DFT results

* alpha-quartz silicon(IV) oxide in P3_221, sulfur at the oxygen position neighboring carbon at the oxygen position, charge +1, C1 symmetry, local vibrational mode: the only one, in a phonon gap: PBEsol at r2SCAN's lattice (remark: its lab check passed, but had no case like this) harmonic wavenumber ν̃ 949 cm^-1
* Si(001)-2×1 surface without adsorbates, band of the antisymmetric Si-Cl stretch of Cl bonded to Si (one mode per cell) at the reacting site after the step SiCl2(g) → SiCl2* (at the two atoms of one dimer (bare Si and bare Si)), 2.4 nm² cell: r2SCAN+rVV10 (remark: the product may have lower forms) band position (harmonic approximation) 573 cm^-1